| formula | case | theory | remark | result |
|---|---|---|---|---|
| H/O/TiN(111) with a full O layer on the next-layer N sites and an H:O ratio of 1:3, H sitting on O | reaction O-H* + HfCl4 → O-HfCl3* + HCl at a full inhibitor layer of trimethoxy(propyl)silane (bound by Si(nPr)(OMe)3 + H* → SiC5H13O2* + CH4O; 1.8 per nm²), less one molecule per cell,, 1.62 nm² cell, gas at 10 Pa | transition-state theory on r2SCAN+rVV10 | not checked against measurements; with estimated vibrations | Arrhenius activation energy of the surface reaction starting from the adsorbed state at 250 °C 0.69 eV; log10 of the first-order pre-exponential factor for reaction of the adsorbed species in s⁻¹ at 250 °C 13.1; log10 of the forward rate constant from the adsorbed state (s⁻¹) at 250 °C 6.5; log10(k_−1/s⁻¹) for the reverse step at 250 °C 3.0; −k_B d ln k_des/d(1/T) of the gaseous product at 250 °C 0.31 eV; lg(A/s⁻¹), desorption of the gaseous product, T = 250 °C 14.4 |
| clean (0001) facet of Ru | reaction Ru(dmbd)(CO)3 → C9H9O3Ru* + H* (by C-H scission; Ru(dmbd)(CO)3 = tricarbonyl(2,3-dimethylbutadiene)ruthenium) at a full inhibitor layer of (dimethylamino)trimethylsilane (bound by SiMe3(NMe2) → SiC5H14N* + ½ H2; 1.9 per nm²), 1.57 nm² cell, gas at 10 Pa | transition-state theory on rev-vdW-DF2//r2SCAN+rVV10 | not checked against measurements; the inhibitors move aside, over an unknown barrier; with estimated vibrations | Arrhenius activation energy of the surface reaction starting from the adsorbed state at 250 °C 1.26 eV; log10 of the forward rate constant from the adsorbed state (s⁻¹) at 250 °C -0.4; log10(k_−1/s⁻¹) for the reverse step at 250 °C 5.5; log10 of the reaction probability per impingement at T = 250 °C -15.6 |
| surface-methylated a-SiO2 mimicking SiOCH (per nm²: 2.8 Si-CH3, 1.4 OH) with O-MoOCl3* grafted by reaction of MoOCl4 at O-H* (byproduct HCl) | reaction MoOCl3* + H2 → MoHOCl2* + HCl, 1.45 nm² cell, gas at 10 Pa | transition-state theory on rev-vdW-DF2//r2SCAN+rVV10 | not checked against measurements; one patch of a glass that a learned potential made; the reference surface relaxed to a lower form; the slab may have a lower form | Arrhenius activation energy of the surface reaction starting from the adsorbed state at 250 °C 1.17 eV; log10 of the forward rate constant from the adsorbed state (s⁻¹) at 250 °C -1.4; log10(k_−1/s⁻¹) for the reverse step at 250 °C 7.1; log10 of the reaction probability per impingement at T = 250 °C -13.9 |
| amorphous Si3N4 surface with 4.3 NH2 nm⁻² and 4.3 NH nm⁻² | reaction Si(nBu)(OH)3 → C4H11O3Si* + H* (by O-H scission, opening one of the surface's Si-N bonds; Si(nBu)(OH)3 = butyltrihydroxysilane), 1.16 nm² cell, gas at 10 Pa | transition-state theory on rev-vdW-DF2//r2SCAN+rVV10 | this method missed its lab check on sticking probabilities; crowded by its periodic images; its edge-sharing tetrahedra may be unusually reactive; one patch of a glass that a learned potential made; the slab has a lower form | Arrhenius activation energy of the surface reaction starting from the adsorbed state at 250 °C 0.95 eV; log10 of the forward rate constant from the adsorbed state (s⁻¹) at 250 °C 3.2; log10(k_−1/s⁻¹) for the reverse step at 250 °C -1.3; log10 of the site-normalized forward reaction rate in s⁻¹ at 250 °C, treating the reaction as irreversible -1.0 |
| clean (110) facet of W | reaction HfCp(NMe2)3 → C11H22HfN3* + H* (by C-H scission; HfCp(NMe2)3 = (cyclopentadienyl)tris(dimethylamido)hafnium) at a full inhibitor layer of N,N-dimethylaniline (bound by PhNMe2 → C8H10N* + ½ H2; 2.0 per nm²), 1.48 nm² cell, gas at 10 Pa | transition-state theory on r2SCAN+rVV10 | not checked against measurements; with estimated vibrations | Arrhenius activation energy of the surface reaction starting from the adsorbed state at 250 °C 1.53 eV; log10 of the first-order pre-exponential factor for reaction of the adsorbed species in s⁻¹ at 250 °C 8.2; log10 of the forward rate constant from the adsorbed state (s⁻¹) at 250 °C -6.5; log10 of the reaction probability per impingement at T = 250 °C -17.7 |
| clean (111) facet of Cu | reaction Ru(EtCp)2 → C14H17Ru* + H* (by C-H scission; Ru(EtCp)2 = bis(ethylcyclopentadienyl)ruthenium) at a full inhibitor layer of diethyl sulfide (bound by Et2S → C4H9S* + ½ H2; 2.7 per nm²), less one molecule per cell,, 1.48 nm² cell, gas at 10 Pa | transition-state theory on optB88-vdW//r2SCAN+rVV10 | not checked against measurements; the inhibitors move aside, over an unknown barrier; with estimated vibrations | Arrhenius activation energy of the surface reaction starting from the adsorbed state at 250 °C 1.43 eV; log10 of the forward rate constant from the adsorbed state (s⁻¹) at 250 °C 0.0; log10(k_−1/s⁻¹) for the reverse step at 250 °C 4.7; log10 of the reaction probability per impingement at T = 250 °C -7.9 |
| amorphous Al2O3 with 7.2 OH per nm² | reaction [C6H6N]* + MoO2Cl2 → Cl* + [C6H6N]MoO2Cl at a full inhibitor layer of aniline (bound by aniline + OH* → C6H6N* + H2O; 4.5 per nm²), 1.11 nm² cell, gas at 10 Pa | transition-state theory on rev-vdW-DF2//r2SCAN+rVV10 | not checked against measurements; from a constrained structure, not a true saddle; one patch of a glass that a learned potential made; the constraint may raise the top; the slab has a lower form; with estimated vibrations | Arrhenius activation energy of the surface reaction starting from the adsorbed state at 400 °C 1.53 eV; log10 of the forward rate constant from the adsorbed state (s⁻¹) at 400 °C 0.9; log10 of the reaction probability per impingement at T = 400 °C -14.7 |
| amorphous WO3 with 4.1 OH/nm² (model of the native oxide on W) | reaction O-H* + Ru(tmm)(CO)3 → O-Ru(CO)3(tmm·H)* (Ru(tmm)(CO)3 = tricarbonyl(trimethylenemethane)ruthenium) at a full inhibitor layer of butylphosphonic acid (bound by BuPO3H2 + OH* → PC4H10O3* + H2O; 1.4 per nm²), 1.46 nm² cell, gas at 10 Pa | transition-state theory on optB88-vdW//r2SCAN+rVV10 | not checked against measurements; one patch of a glass that a learned potential made; with estimated vibrations | Arrhenius activation energy of the surface reaction starting from the adsorbed state at 250 °C 0.68 eV; log10 of the forward rate constant from the adsorbed state (s⁻¹) at 250 °C 6.0; log10(k_−1/s⁻¹) for the reverse step at 250 °C 4.8; log10 of the site-normalized forward reaction rate in s⁻¹ at 250 °C, treating the reaction as irreversible 0.8 |
| a-TiO2 (4.1 OH/nm²) | reaction O-H* + TiCl4 → O-TiCl3* + HCl at a full inhibitor layer of acetic acid (bound by AcOH + OH* → C2H3O2* + H2O; 4.1 per nm²), less one molecule per cell,, 1.46 nm² cell, gas at 10 Pa | transition-state theory on r2SCAN+rVV10 | not checked against measurements; one patch of a glass that a learned potential made; with estimated vibrations | Arrhenius activation energy of the surface reaction starting from the adsorbed state at 250 °C 0.37 eV; log10 of the first-order pre-exponential factor for reaction of the adsorbed species in s⁻¹ at 250 °C 13.1; log10 of the forward rate constant from the adsorbed state (s⁻¹) at 250 °C 9.5; log10(k_−1/s⁻¹) for the reverse step at 250 °C 9.3; −k_B d ln k_des/d(1/T) of the gaseous product at 250 °C 0.23 eV; lg(A/s⁻¹), desorption of the gaseous product, T = 250 °C 15.2 |
| hydroxylated monoclinic ZrO2(-111), with 4.5 bridging OH per nm² | reaction Ru(dmbd)(CO)3 → Ru(dmbd)(CO)2* + CO (Ru(dmbd)(CO)3 = tricarbonyl(2,3-dimethylbutadiene)ruthenium), 1.33 nm² cell, gas at 10 Pa | transition-state theory on HSE06-D3(BJ)//r2SCAN+rVV10 | r2SCAN+rVV10 missed its lab check on sticking probabilities | Arrhenius activation energy of the surface reaction starting from the adsorbed state at 250 °C 1.56 eV; log10 of the forward rate constant from the adsorbed state (s⁻¹) at 250 °C -3.0; log10(k_−1/s⁻¹) for the reverse step at 250 °C 9.9; log10 of the reaction probability per impingement at T = 250 °C -11.2 |
| bare C54-TiSi2(001) | reaction Hf(NMe2)4 → Hf(NMe2)3* + NMe2* (Hf(NMe2)4 = tetrakis(dimethylamido)hafnium) at a full inhibitor layer of trimethoxy(propyl)silane (bound by Si(nPr)(OMe)3 → SiC5H13O2* + CH3O*; 1.3 per nm²), less one molecule per cell,, 1.57 nm² cell, gas at 10 Pa | transition-state theory on optB88-vdW//r2SCAN+rVV10 | not checked against measurements; the slab has a lower form; with estimated vibrations | Arrhenius activation energy of the surface reaction starting from the adsorbed state at 250 °C 0.70 eV; log10 of the forward rate constant from the adsorbed state (s⁻¹) at 250 °C 6.4; log10(k_−1/s⁻¹) for the reverse step at 250 °C 7.7; log10 of the site-normalized forward reaction rate in s⁻¹ at 250 °C, treating the reaction as irreversible 4.1 |
| H/Si(110) (1 H on each first-layer Si) | reaction PH3 → PH2* + H* (opening one of the surface's Si-Si bonds), 1.25 nm² cell, gas at 10 Pa | transition-state theory on HSE06-D3(BJ)//r2SCAN+rVV10 | r2SCAN+rVV10 missed its lab check on sticking probabilities | Arrhenius activation energy of the surface reaction starting from the adsorbed state at 250 °C 1.76 eV; log10 of the forward rate constant from the adsorbed state (s⁻¹) at 250 °C -6.0; log10(k_−1/s⁻¹) for the reverse step at 250 °C -0.3; log10 of the site-normalized forward reaction rate in s⁻¹ at 250 °C, treating the reaction as irreversible -13.9 |
| unpassivated, adsorbate-free p(2x2) Si0.5Ge0.5(100) with buckled surface dimers | reaction Si2H6 → SiH2(SiH3)* + H*, 1.22 nm² cell, gas at 10 Pa | transition-state theory on rev-vdW-DF2//r2SCAN+rVV10 | this method missed its lab check on sticking probabilities; a lower path may exist; one random arrangement of the alloy | Arrhenius activation energy of the surface reaction starting from the adsorbed state at 250 °C 0.21 eV; log10 of the forward rate constant from the adsorbed state (s⁻¹) at 250 °C 9.2; log10(k_−1/s⁻¹) for the reverse step at 250 °C 0.0; log10 of the site-normalized forward reaction rate in s⁻¹ at 250 °C, treating the reaction as irreversible 2.1 |
| bare Mo(110) | reaction Ru(EtCp)2 → C14H17Ru* + H* (by C-H scission; Ru(EtCp)2 = bis(ethylcyclopentadienyl)ruthenium) at a full inhibitor layer of butanethiol (bound by BuSH → C4H9S* + ½ H2; 5.9 per nm²), 1.54 nm² cell, gas at 10 Pa | transition-state theory on optB88-vdW//r2SCAN+rVV10 | not checked against measurements; from a constrained structure, not a true saddle; the inhibitors move aside, over an unknown barrier; with estimated vibrations | Arrhenius activation energy of the surface reaction starting from the adsorbed state at 250 °C 4.56 eV; log10 of the forward rate constant from the adsorbed state (s⁻¹) at 250 °C -31.0; log10 of the reaction probability per impingement at T = 250 °C -44.1 |
| a-HfO2 (6.7 OH/nm²) | reaction O-H* + HfCl4 → O-HfCl3* + HCl at a full inhibitor layer of iodoethane (bound by EtI → C2H5* + I*; 1.7 per nm²), less one molecule per cell,, 1.19 nm² cell, gas at 10 Pa | transition-state theory on optB88-vdW//r2SCAN+rVV10 | not checked against measurements; one patch of a glass that a learned potential made; with estimated vibrations | Arrhenius activation energy of the surface reaction starting from the adsorbed state at 250 °C 1.43 eV; log10 of the forward rate constant from the adsorbed state (s⁻¹) at 250 °C -0.7; log10(k_−1/s⁻¹) for the reverse step at 250 °C 5.3; −k_B d ln k_des/d(1/T) of the gaseous product at 250 °C 0.54 eV; log10 of the desorption rate constant of the gaseous product in s⁻¹ at 250 °C 9.1; log10 of the reaction probability per impingement at T = 250 °C 0.0 |
| amorphous Si2N2O (1.7 NH2/nm², 3.4 OH/nm², 3.4 NH/nm²) | reaction O-H* + SnCl4 → O-SnCl3* + HCl, 1.18 nm² cell, gas at 10 Pa | transition-state theory on HSE06-D3(BJ)//r2SCAN+rVV10 | r2SCAN+rVV10 missed its lab check on sticking probabilities; its edge-sharing tetrahedra may be unusually reactive; one patch of a glass that a learned potential made; the slab has a lower form; with estimated vibrations | Arrhenius activation energy of the surface reaction starting from the adsorbed state at 250 °C 0.84 eV; log10 of the forward rate constant from the adsorbed state (s⁻¹) at 250 °C 4.4; log10(k_−1/s⁻¹) for the reverse step at 250 °C 11.4; log10 of the reaction probability per impingement at T = 250 °C -2.1 |